Simulation summary

Crystal & Space group & Case & Theory & Surface energy γ [J m-2] & measured \\
\hline
Sc3Si & P42/n & (121) surface & r2SCAN & 1.41 & - \\
Hg3Sb2As4 & C2/c & (10-1) face & r2SCAN+rVV10 & 0.52 & - \\
scandium gallium carbide Sc3GaC & Pm-3m & (210) face & r2SCAN & 1.93 & - \\
intermetallic Zr5Sn3 & P6_3/mcm & (10-10) face & r2SCAN & 1.58 & - \\
scandium carbide Sc4C5 & Pbam & (110) face & r2SCAN+rVV10 & 1.63 & - \\
intermetallic ZrFeCo & Imma & (010) face & r2SCAN & 2.52 & - \\
Y3Pd2Au3 & P4/mmm & (111) surface & r2SCAN & 1.10 & - \\
Cu3AlS4 & I-42m & (111) surface & r2SCAN & 0.66 & - \\
intermetallic Sc5Pb3 & P6_3/mcm & (11-22) face & r2SCAN+rVV10 & 1.31 & - \\
Mg16SbS15 & Fmm2 & (131) face & r2SCAN & 0.73 & - \\
intermetallic ZrNb2Fe9 & P3m1 & (01-13) face & r2SCAN & 2.52 & - \\
body-centered cubic Nb & - & (100) face & r2SCAN & 2.43 & Nb (Im-3m): mean surface energy 2.1 J/m² (high temperature, near melting point) \\
LaZn2Al2 & I4/mmm & (112) surface & r2SCAN & 1.18 & - \\
strontium gallium ruthenium oxide Sr2GaRuO6 & C2/m & (10-1) face & r2SCAN & 1.35 & - \\
Y3Pd12Bi & P4/mmm & (001) surface & r2SCAN & 1.22 & - \\
L12 Fe3Al & Pm-3m & (100) surface & r2SCAN & 2.35 & - \\
intermetallic Ti3MoIr2 & P-3m1 & (11-22) face & r2SCAN & 3.08 & - \\
yttrium platinum phosphide YPt8P2 & C2/m & (111) face & r2SCAN & 1.51 & - \\
C6H5N3 & P2_1/m & (001) face & r2SCAN & 0.04 & - \\
V3SeCl7 & P6_3mc & (0001) face & r2SCAN & 0.03 & - \\
ordered NiGe0.75Si0.25 & P2_1/m & (210) face, NM calculation & r2SCAN & 1.53 & - \\
titanium tantalum carbide TiTa2C3 & Immm & (010) face & r2SCAN & 1.79 & - \\
Ba2CuO2I & P2_1/m & (001) face & r2SCAN+rVV10 & 0.41 & - \\
cobalt gallium germanide Co2GaGe2 & P-3m1 & (11-20) face, NM calculation & r2SCAN & 1.19 & - \\